Simulation summary

optB86b-vdW predicts that KGeO6I (space group P312) (+2.4% axial strain in the [1-100] direction) has a strain energy of 3.461 meV atom⁻¹ and a σ (uniaxial, tension positive) of 3.235 GPa.
DFT (PBEsol) predicts that FeSi-type RuSi (space group P213) (-1.5% uniaxial strain along [001]) has a strain energy of 1.983 meV atom⁻¹ and a σ (uniaxial, tension positive) of -3.308 GPa.
r2SCAN meta-GGA gives ZnO (space group P3m1) ((0001) in-plane biaxial strain of +1.2%) a strain energy of 2.552 meV atom⁻¹ and a mean in-plane normal stress in the tension-positive convention of 2.875 GPa.
WC predicts that Pb4Cd2Se5Te (space group P-3m1) ((0001) in-plane biaxial strain of +0.75%) has a strain energy of 0.740 meV atom⁻¹ and a mean in-plane normal stress in the tension-positive convention of 0.590 GPa.
PET-OMat-S (machine-learned potential) predicts that SrGaB2O6 (space group R-3) ((0001) in-plane biaxial strain of +1%) has a strain energy of 1.604 meV atom⁻¹ and a mean in-plane normal stress in the tension-positive convention of 2.147 GPa.
GFN1-xTB (tight binding) gives NiSi2 (space group Fm-3m) (+2.25% biaxial strain in the (110) plane) a strain energy of 3.965 meV atom⁻¹ and a mean in-plane normal stress in the tension-positive convention of 1.773 GPa.
PET-OMAD-S (machine-learned potential) gives NiAs-type SnCu (space group P63/mmc) (ε_biax = +2.4% in the (10-10) plane, all other strains zero) a strain energy of 11.67 meV atom⁻¹ and a mean in-plane normal stress in the tension-positive convention of 4.058 GPa.
r²SCAN+D3(BJ) gives Hf2PtS5Se (space group P3m1) (+2% axial strain along [1-100] at fixed cross-section) a strain energy of 4.310 meV atom⁻¹ and a σ (uniaxial, tension positive) of 3.167 GPa.
r²SCAN+D3(BJ)-ATM predicts that wurtzite-kesterite Ag2ZnSiS4 ((010) in-plane biaxial strain of -1.5%) has a strain energy of 2.728 meV atom⁻¹ and a mean in-plane normal stress in the tension-positive convention of -1.402 GPa.
PET-OMat-S (machine-learned potential) predicts that BaSrCdAs2 (space group Cmc21) ((001) in-plane biaxial strain of -1%) has a strain energy of 1.467 meV atom⁻¹ and a mean in-plane normal stress in the tension-positive convention of -0.774 GPa.
MS1 gives Mg6TiO8 (space group Fm-3m) (+0.75% axial strain in the [001] direction) a strain energy of 0.307 meV atom⁻¹ and a σ (uniaxial, tension positive) of 1.465 GPa.
SevenNet-0 (machine-learned potential) predicts that ScPdNi4 (space group F-43m) (+1.5% axial strain in the [110] direction) has a strain energy of 1.195 meV atom⁻¹ and a σ (uniaxial, tension positive) of 1.966 GPa.